Computed values

Q: What does PBE spin-spin tensor give for the NV⁻ centre with side-site C and back-site Sn in (+0.5, +0.5, 0)%-strained 3C-SiC?
A: The zero-field splitting D is 1125 MHz and the rhombic splitting E is 696 MHz.